Calculated properties

Sc4In3GaO12 in P-1; GGA-PBEsol (remark: doubtful); hole effective mass mh* harmonically averaged over directions 1.891 mₑ
hexagonal ordered LiSrP₀.₅As₀.₅ in P6̄m2; HLE16; hole effective mass mh* harmonically averaged over directions 0.405 mₑ